DFT results

| compound | symmetry | system | method | remark | result |
|---|---|---|---|---|---|
| GaPt$_2$Ca$_2$ | P-1, no. 2 | point defect $\mathrm{Al_{Ga}}$, 1/6 substitution | AM05 | - | density of states within about 0.4 eV of the Fermi level 0.357 states/eV per atom |
| GaNb$_2$C MAX phase | - | point defect $\mathrm{Hg_{Ga}}$, 1/8 substitution | r2SCAN+rVV10 | - | density of states within about 0.4 eV of the Fermi level 0.390 states/eV per atom |
| Al$_4$RhIr$_2$Ti | R-3m, no. 166 | point defect $\mathrm{Ge_{Al}}$ (8-fold site), 1/16 substitution | HISS | not the ground state; doubtful: the cells may be in different spin or electronic states, so their differences needn't come from the stated change | density of states within about 0.4 eV of the Fermi level 0.214 states/eV per atom; spin polarisation near the Fermi level -5.10 %; net spin moment of the cell 3.868 μB; largest spin moment on one atom 1.010 μB |
| Cu$_5$Au$_3$ | Cmmm, no. 65 | - | HSE06 hybrid DFT | - | density of states within about 0.4 eV of the Fermi level 0.207 states/eV per atom |
| ordered TaW$_{0.5}$Mo$_{0.5}$N$_2$ | P2/m, no. 10 | Ta-site vanadium (site 2 of 2), 1/8 substitution | r2SCAN+SOC | - | density of states within about 0.4 eV of the Fermi level 0.400 states/eV per atom |
| GaNi$_6$W | P4/mmm, no. 123 | - | r2SCAN+SOC | - | density of states within about 0.4 eV of the Fermi level 0.691 states/eV per atom |
| ScNiZn4 | Pmma | W substituting for Sc, 1 in 4 | DFT (PBEsol) | - | density of states within about 0.4 eV of the Fermi level 0.443 states/eV per atom |
| In$_2$ZnNiRh$_4$ | P4/mmm, no. 123 | point defect $\mathrm{Au_{Zn}}$, 1/4 substitution | r2SCAN meta-GGA | - | density of states within about 0.4 eV of the Fermi level 0.538 states/eV per atom; spin polarisation near the Fermi level -44.86 %; net spin moment of the cell 9.274 μB; largest spin moment on one atom 1.158 μB |